tetragonal NbO(PO₄) / Boltzmann equation in r²SCAN / ratio of coherence conductivity κc to total lattice thermal conductivity κL at 600 K (BTE with the r2SCAN functional) 9 % / directionally averaged lattice contribution to the thermal conductivity at 600 K (DFT, r2SCAN) 4.7 W/m·K / ratio of largest to smallest principal lattice thermal conductivity at 600 K from the phonon Boltzmann equation at the r²SCAN level 1.51 / lowest directional κL at 600 K (r2SCAN, phonon BTE) 3.52 W/m·K / mean phonon Γ/ω at 600 K (r2SCAN BTE) 3.2 %